Simulation summary

SevenNet-l3i5 (machine-learned potential) run on ScYO3 (space group P3m1, #156) finished: E_f = -3.4 eV per atom
MACE-MPA-0 (machine-learned potential) run on Mg2GeZnO4 (space group Amm2, #38) finished: lowest optical-branch frequency at the BZ center (negative for an imaginary mode) = -98.76 cm⁻¹
PW91 run on Pt3SSe2Te3, 2D form (remark: doubtful) finished: electronic DOS in a window of about ±0.2 eV centered on the Fermi energy = 0.249 states/eV per atom
GFN1-xTB (tight binding) run on Ge3Si5 (space group Pmm2, #25) finished: mean atomic volume = 23 Å^3/atom